Formula & Method & Remark & Result \\
\hline
one Cs atom on defect-free freestanding single-layer 1H-MoS$_{2}$ & r2SCAN+rVV10 & not checked against measurements & out-of-plane migration barrier through the layer from the landing site 14.05 eV \\
one Ti atom on free-standing pristine graphene, at 6% biaxial tension & HSE06+rVV10 on r2SCAN+rVV10 geometries & not checked against measurements & out-of-plane migration barrier through the layer from the landing site 4.64 eV \\
one Na atom on a free-standing pristine TiS$_{2}$ monolayer with the octahedral 1T structure & HSE06+rVV10 on r2SCAN+rVV10 geometries & not checked against measurements & out-of-plane migration barrier through the layer from the landing site 4.33 eV \\
single Mn atom on freestanding 1T-ZrS$_{2}$ monolayer with two S vacancies at nearest sites on opposite faces & RPBE on r2SCAN+rVV10 geometries & not checked against measurements; the empty opening is metastable & out-of-plane migration barrier through the layer from the landing site 1.30 eV \\
single Al atom on unsupported 1H-phase WSe$_{2}$ monolayer with one substitutional O at an upper-face Se site & r2SCAN+rVV10 & not checked against measurements & out-of-plane diffusion barrier across the sheet from the top side, from the landing site 3.08 eV; crossing barrier from the lower face to the upper face, with the landed adatom as initial state 2.23 eV \\
one Na atom on free-standing pristine hexagonal bilayer SiO2 & RPBE on r2SCAN+rVV10 geometries & not checked against measurements & out-of-plane migration barrier through the layer from the landing site 0.84 eV \\
one Pb atom on free-standing monolayer 1H-MoS2 with a vacancy of one Mo and three of its S neighbours (cut from the upper face) & rev-vdW-DF2 on r2SCAN+rVV10 geometries & not checked against measurements; leaving the opening costs more & out-of-plane diffusion barrier across the sheet from the top side, from the landing site 1.55 eV; crossing barrier from the lower face to the upper face, with the landed adatom as initial state 1.70 eV \\
one Re atom on a free-standing pristine PtS$_{2}$ monolayer with the octahedral 1T structure & RPBE on r2SCAN+rVV10 geometries & not checked against measurements; assumes that the spin changes freely & out-of-plane migration barrier through the layer from the landing site 1.54 eV; energy barrier for passing through the monolayer from its lowest-energy site 1.73 eV \\
single calcium adatom on suspended monolayer GaSe without defects & HSE06+rVV10 on r2SCAN+rVV10 geometries & not checked against measurements & out-of-plane migration barrier through the layer from the landing site 1.37 eV \\
one Ir atom on free-standing pristine hexagonal bilayer SiO2 & r2SCAN+rVV10 & not checked against measurements; the top is a crossing of two electronic states; a trap on the path costs more to leave; assumes that the spin changes freely & out-of-plane migration barrier through the layer from the landing site 0.44 eV \\
isolated Mg atom on unsupported graphene with a 21.8° tilt GB made up of five- and seven-membered rings & r2SCAN+rVV10 & not checked against measurements; assumes that the spin changes freely & out-of-plane migration barrier through the layer from the landing site 6.26 eV \\
single Nb atom on unsupported 1H-phase MoS$_{2}$ monolayer with one substitutional O at an upper-face S site & rev-vdW-DF2 on r2SCAN+rVV10 geometries & not checked against measurements; a trap on the path costs more to leave; from below, a trap on the path costs more to leave; assumes that the spin changes freely & out-of-plane diffusion barrier across the sheet from the top side, from the landing site 2.38 eV; crossing barrier from the lower face to the upper face, with the landed adatom as initial state 1.65 eV \\